Computed values

Formula  Symmetry  Theory  Remark  Result
Sc3AlN4  Cmmm  DFT (r2SCAN)  -  volume 10.7 Å³/atom
MgCu5  P6/mmm  DFT-PBEsol  without LO-TO splitting  top optical phonon 330 cm-1